Simulation summary

| Compound | Functional | Remark | Density [g/cm³] | Young's modulus [GPa] | Mean coordination of the cations | Mean bond length [Å] | Formation energy [eV/atom] |
|---|---|---|---|---|---|---|---|
| glassy Al0.45Sr0.27Si0.23Ba0.05O0.853N0.401 | r2SCAN+rVV10 | a learned potential made the glass | 3.612 | 98.5 | 4.92 | 2.183 | -2.57 |
| glassy 54.4ZnO–18.3In2O3–27.2ZrO2 (mol%) | r2SCAN+rVV10 | a learned potential made the glass | 6.063 | 110 | 5.14 | 2.085 | -2.22 |